First-principles data

We ran r²SCAN on orthorhombic GaZr6N4 in Cmcm, no. 63 and found that its B0 is 194 GPa.

We ran r²SCAN on tetragonal AlZr3GeSiSe3 in P-4m2, no. 115 and found that its B0 is 112 GPa.

When monoclinic GdBi18Sb5Se36 in Pm, no. 6 is calculated with r²SCAN+rVV10, the B0 is 35 GPa.

We ran r²SCAN on orthorhombic BaLaAlO4 in P2_12_12_1, no. 19 and found that its B0 is 113 GPa.